* otherwise H-terminated Si(001)-(2×1) with rebonded SB steps, reaction SiH2Cl2(g) → SiH2Cl* + Cl* (dissociative adsorption) at the two atoms of the upper terrace's last dimer (bare Si and bare Si), 4.73 nm² supercell: transition-state theory on rev-vdW-DF2//r2SCAN+rVV10 (remark: r2SCAN+rVV10 missed its lab check on barriers) log10 of the surface reaction rate constant in s⁻¹, starting from the adsorbed state, at 800 °C 11.2